DFT results

PW91 gives Cd2TeSe in P-4m2 (-4.5% biaxial strain in the (001) plane, other dimensions held) a strain energy of 40.50 meV/atom and an average in-plane normal stress (+ tensile, − compressive) of -4.826 GPa.